First-principles data

crystal	system	theory	remark	molecular adsorption energy (negative if bound) [eV]
bare Cu(111)	(1-ethyl-1,4-cyclohexadiene)(ethylbenzene)ruthenium adsorbed on a full inhibitor layer of 3-hexyne (bound by hexyne → C6H9* + ½ H2; 2.7 per nm²), less one molecule per cell,, 1.48 nm² cell	r2SCAN+rVV10	not checked against measurements	-1.09
bare cobalt(0001)	bis(ethylcyclopentadienyl)ruthenium adsorbed on a full inhibitor layer of trimethoxy(propyl)silane (bound by Si(nPr)(OMe)3 → SiC6H15O3* + ½ H2; 1.4 per nm²), A = 1.47 nm² per cell	r2SCAN+rVV10	not checked against measurements; the inhibitors move aside, over an unknown barrier	-0.93
amorphous SiO2 surface bearing 4.1 OH groups per nm²	H2O adsorbed on a full inhibitor layer of octylphosphonic acid (bound by OctPO3H2 + OH* → PC8H18O3* + H2O; 4.1 per nm²), A = 1.45 nm² per cell	rev-vdW-DF2//r2SCAN+rVV10	r2SCAN+rVV10 missed its lab check on layers' densities and losses; one patch of a glass that a learned potential made; the reference surface relaxed to a lower form; the slab has a lower form	-0.87
amorphous Si3N4 with 4.3×10¹⁴ cm⁻² NH2 and 4.3×10¹⁴ cm⁻² NH	HfCl4 adsorbed on a full inhibitor layer of (3-aminopropyl)triethoxysilane (bound by APTES → SiC9H22NO3* + H*; 1.7 per nm²), A = 1.16 nm² per cell	ωB97M-V//r2SCAN+rVV10	not checked against measurements; one patch of a glass that a learned potential made; the reference layer relaxed to a lower form; the slab has a lower form	-1.95
wurtzite-structure (B4) CoO(0001) with 5.7 bridging OH per nm², standing in for the native oxide of cobalt	HfCl4 adsorbed on a full inhibitor layer of (dimethylamino)trimethylsilane (bound by SiMe3(NMe2) + H* → SiC3H9* + C2H7N; 2.8 per nm²), A = 1.40 nm² per cell	optB88-vdW//r2SCAN+rVV10	not checked against measurements; this method nearly closes the oxide's gap	-0.45
hydroxylated rutile SnO2(110), with 4.7 terminal OH and 4.7 bridging OH per nm²	tricarbonyl(trimethylenemethane)ruthenium adsorbed on a full inhibitor layer of (dimethylamino)trimethylsilane (bound by SiMe3(NMe2) + H* → SiC3H9* + C2H7N; 2.3 per nm²), A = 1.29 nm² per cell	HSE06-D3(BJ)//r2SCAN+rVV10	not checked against measurements; sensitive to the slab's thickness	-0.45
amorphous WO3 with 4.1 OH per nm² (a model of tungsten's native oxide), carrying the product of Mo(C6H6)2 → Mo(C6H6)* + C6H6	H2 adsorbed, A = 1.46 nm² per cell	r2SCAN+rVV10	not checked against measurements; one patch of a glass that a learned potential made; the precursor's own reaction is doubtful	-0.10
a-HfO2 surface (6.7 OH·nm⁻²) after conversion of Mo(C6H6)2 to Mo(C6H6)* with C6H6 evolution	H2 adsorbed, A = 1.19 nm² per cell	optB88-vdW//r2SCAN+rVV10	not checked against measurements; one patch of a glass that a learned potential made; the precursor's own reaction is doubtful; the reference surface relaxed to a lower form	-0.11
amorphous Al2O3 surface bearing 7.2 OH groups per nm²	WOCl4 adsorbed on a full inhibitor layer of (dimethylamino)trimethylsilane (bound by SiMe3(NMe2) + H* → SiC3H9* + C2H7N; 2.7 per nm²), less one molecule per cell,, A = 1.11 nm² per cell	ωB97M-V//r2SCAN+rVV10	not checked against measurements; one patch of a glass that a learned potential made; the adsorbed precursor has a lower state, perhaps behind a barrier; the slab has a lower form	-1.44
bare TiN(100)	bis(cyclopentadienyl)nickel adsorbed, 1.16 nm² cell	optB88-vdW//r2SCAN+rVV10	not checked against measurements; the adsorbed molecule has a nearly broken bond	-2.13
bare molybdenum(110)	tricarbonyl(cycloheptatriene)molybdenum adsorbed on a full inhibitor layer of acetic acid (bound by AcOH → C2H3O* + O* + ½ H2; 3.9 per nm²), A = 1.54 nm² per cell	rev-vdW-DF2//r2SCAN+rVV10	not checked against measurements	-0.67
bare tungsten(110)	HfCl4 adsorbed on a full inhibitor layer of aniline (bound by aniline → C6H6N* + ½ H2; 2.7 per nm²), A = 1.48 nm² per cell	optB88-vdW//r2SCAN+rVV10	not checked against measurements	-0.74